* 2H-BaNiO3 (P63/mmc), Lu substituting for Ba, 1 in 6: HSE (remark: doubtful: the result may have an error that comes from the set-up or the analysis) ⟨d⟩ from the doped site to its 12 NNs 2.763 Å
* ε-Fe$_{5}$Al$_{8}$, Sn dopant on a Fe site (12-fold site), 1 of 10 replaced: r²SCAN ⟨d⟩ from the doped site to its 12 NNs 2.839 Å, relative change in volume per atom 4.980 %
* tetragonal Nb$_{5}$Te$_{4}$ (I4/m), Zn dopant on a Nb site (12-fold site), 1 of 25 replaced: r²SCAN (remark: doubtful: the cells may differ in a second way, such as a distortion that only some of them made, so their differences needn't come from the stated change) ⟨d⟩ from the doped site to its 12 NNs 2.846 Å
* ζ′-Au$_{5}$Sn, Cu dopant on an Au site (next to 10 Au and 2 Sn), 1 of 20 replaced: r²SCAN ⟨d⟩ from the doped site to its 12 NNs 2.896 Å, relative change in volume per atom -1.206 %
* cubic Fe$_{3}$SnC (Pm-3m), Pb dopant on a Sn site, 1 of 8 replaced: r²SCAN (remark: doubtful: the cells may be in different spin or electronic states, so their differences needn't come from the stated change) ⟨d⟩ from the doped site to its 12 NNs 2.812 Å
* cubic Rb$_{2}$LiInF$_{6}$ (Fm-3m), Ca dopant on a Rb site, 1 of 8 replaced: r²SCAN (remark: doubtful: the result may have an error that comes from the set-up or the analysis) ⟨d⟩ from the doped site to its 12 NNs 2.749 Å
* anticotunnite magnesium silicide, Ba dopant on a Mg site (12-fold site), 1 of 16 replaced: r²SCAN ⟨d⟩ from the doped site to its 12 NNs 3.423 Å, relative change in volume per atom 8.510 %
* cubic Ti$_{3}$Sn (Pm-3m), As dopant on a Ti site, 1 of 24 replaced: r²SCAN ⟨d⟩ from the doped site to its 12 NNs 2.902 Å, relative change in volume per atom -0.430 %
* tetragonal SrY$_{2}$Sn$_{9}$ (P4/mmm), Al dopant on a Sn site (site 1 of 4), 1 of 18 replaced: r²SCAN ⟨d⟩ from the doped site to its 12 NNs 3.345 Å, relative change in volume per atom -1.297 %
* tetragonal indium (I4/mmm), substitutional Au, 1 of 32 replaced: GGA-PBEsol ⟨d⟩ from the doped site to its 12 NNs 3.205 Å, relative change in volume per atom -1.302 %
* monoclinic BaHf$_{2}$O$_{5}$ (C2/m), Ca dopant on a Ba site (12-fold site), 1 of 6 replaced: HSE (remark: doubtful: the result may have an error that comes from the set-up or the analysis) ⟨d⟩ from the doped site to its 12 NNs 2.858 Å
* 4H-elemental silver, substitutional Mo (site 1 of 2), 1 of 36 replaced: GGA-PBEsol ⟨d⟩ from the doped site to its 12 NNs 2.853 Å, relative change in volume per atom -0.022 %
* tetragonal NaPdTl$_{2}$F$_{6}$ (I4/mmm), Ge dopant on a Tl site, 1 of 6 replaced: r²SCAN (remark: doubtful: the result may have an error that comes from the set-up or the analysis) ⟨d⟩ from the doped site to its 12 NNs 2.941 Å
* cubic BaLaAl$_{2}$O$_{6}$ (Fm-3m), Sc dopant on a La site, 1 of 4 replaced: r²SCAN (remark: doubtful: the result may have an error that comes from the set-up or the analysis) ⟨d⟩ from the doped site to its 12 NNs 2.633 Å
* cubic BaSrMgTaO$_{6}$ (F-43m), Zr dopant on a Sr site, 1 of 4 replaced: r²SCAN (remark: doubtful: the result may have an error that comes from the set-up or the analysis) ⟨d⟩ from the doped site to its 12 NNs 2.703 Å
* L12 PdCu$_{3}$, As dopant on a Cu site, 8.33% As substitution: r²SCAN ⟨d⟩ from the doped site to its 12 NNs 2.638 Å, relative change in volume per atom 1.932 %
* Ca3SiO (Imma), Br substituting for Si, 1 in 6: r²SCAN (remark: doubtful: the result may have an error that comes from the set-up or the analysis) ⟨d⟩ from the doped site to its 12 NNs 3.436 Å
* monoclinic PtPd$_{3}$Ni$_{4}$ (C2/m), Au dopant on a Pd site (next to 8 Ni and 4 Pd), 1 of 12 replaced: r²SCAN ⟨d⟩ from the doped site to its 12 NNs 2.677 Å
* L10 VIr (P4/mmm), Cu substituting for Ir, 1 in 16: r²SCAN (remark: doubtful: the cell, or its vacuum, may be too small for this result) ⟨d⟩ from the doped site to its 12 NNs 2.695 Å
* L12 Fe$_{3}$Ge, Si dopant on a Fe site, 1 of 24 replaced: GGA-PBEsol ⟨d⟩ from the doped site to its 12 NNs 2.524 Å, relative change in volume per atom -1.086 %
* hexagonal CsCaAt$_{3}$ (P6$_{3}$/mmc), Ba dopant on a Cs site, 1 of 6 replaced: r²SCAN (remark: doubtful: a reported test of magnetic order or of stability may not show what is said of it) ⟨d⟩ from the doped site to its 12 NNs 4.391 Å
* tetragonal potassium μ-oxo-bis(pentachlororuthenate(IV)) (I4/mmm), Ca dopant on a K site (12-fold site), 25% Ca substitution: GGA-PBEsol (remark: doubtful: the result may have an error that comes from the set-up or the analysis) ⟨d⟩ from the doped site to its 12 NNs 3.344 Å
* rhombohedral perovskite LAO, Nb dopant on a La site, 1 of 8 replaced: GGA-PBEsol (remark: doubtful: the result may have an error that comes from the set-up or the analysis) ⟨d⟩ from the doped site to its 12 NNs 2.630 Å
* HgInCl (I4/mmm), Zn substituting for Hg, 25% Zn: r2SCAN+rVV10 (remark: doubtful: the result may have an error that comes from the set-up or the analysis) ⟨d⟩ from the doped site to its 12 NNs 3.438 Å